Q: What does RPBE on r²SCAN+rVV10 geometries give for a shorted SrRuO$_3$(001)/BaTiO$_3$(001)/SrRuO$_3$(001) MFM stack (tetragonal P4mm ferroelectric, SrO electrode termination) (single-domain TiO$_2$-terminated slab, 13 cation layers thick, cubic perovskite SrRuO$_3$ constrained to the slab's in-plane lattice, abrupt contacts) (remark: the same calculation in HSE06 missed its lab check)?
A: The electron barrier (interface that the polarization points away from) is 0.82 eV, the electron barrier (interface that the polarization points toward) is 0.32 eV, the hole barrier (interface that the polarization points away from) is 1.06 eV and the hole barrier (interface that the polarization points toward) is 1.56 eV.